| Formula | Space group | System | Method | Remark | Result |
|---|---|---|---|---|---|
| ordered Ga₀.₁₂₅Al₀.₈₇₅N | Cm | Br(N) center, ordered alloy, site 4b, coordination 3 Al + 1 Ga, mean host bond length 1.90 Å | DFT-HSE06 | - | emission linewidth at 300 K for hole capture by the +1 charge state 0.73 eV |
| α-germanium selenide | Pnma | Pd(Ge) center | DD-RSH-CAM | - | PL band width W(300 K) for electron capture by the 0 state 0.26 eV |
| ordered In₀.₂₅Al₀.₇₅As | P-43m | Pt(In) center, ordered phase of the alloy | DFT-HSE06 | - | emission linewidth at 300 K for hole capture by the -1 charge state 0.28 eV |
| ordered Ga₀.₈₇₅Al₀.₁₂₅As | F-43m | W(Ga) center, ordered alloy, Wyckoff position 4a, coordinated by 4 As at an average distance of 2.46 Å | DFT-HSE06 | - | emission linewidth at 300 K for hole capture by the 0 charge state 0.22 eV |
| ordered Mg₀.₂₅Zn₀.₇₅Se | P-43m | Ni(Mg) center, ordered phase of the alloy | DFT-HSE06 | this method missed its lab check on levels | emission linewidth at 300 K for hole capture by the -1 charge state 0.27 eV |
| zinc-blende ZnS | F-43m | Ta on Zn's site | DFT-HSE06 | - | PL band width W(300 K) for electron capture by the +2 state 0.34 eV |
| WO₃ (tungsten trioxide) | P2₁/c | Be(W) center | DD-RSH-CAM | the carriers may be the host's own; a charge may not be stable | PL band width W(300 K) for electron capture by the +2 state 0.82 eV |
| hafnon (hafnium silicate) | - | N(O) center | DD-RSH-CAM | this method missed its lab check on levels | PL band width W(300 K) for electron capture by the 0 state 0.79 eV |
| luzonite-type Ga₀.₇₅Al₀.₂₅As | - | Pb(Ga) center, ordered phase of the alloy | DFT-HSE06 | this method missed its lab check on levels | emission linewidth at 300 K for hole capture by the 0 charge state 0.24 eV |
| YAl3N4 | Cm | vanadium (V, which isn't a vacancy) on Y's site, an ordered alloy | DFT-HSE06 | this method missed its lab check on levels | PL band width W(300 K) for electron capture by the +2 state 0.65 eV |
| A-type lanthanum oxide | - | Fe(La) center | DFT-HSE06 | this method missed its lab check on levels | emission linewidth at 300 K for hole capture by the -1 charge state 0.79 eV |
| rhombohedral bismuth selenide | - | Nb(Bi) center | DD-RSH-CAM | this method missed its lab check on levels | emission linewidth at 300 K for hole capture by the +1 charge state 0.25 eV |
| ordered AlSb₀.₇₅As₀.₂₅ | P-43m | I(Sb) center, ordered phase of the alloy | DFT-HSE06 | a charge may not be stable | emission linewidth at 300 K for hole capture by the +1 charge state 0.41 eV |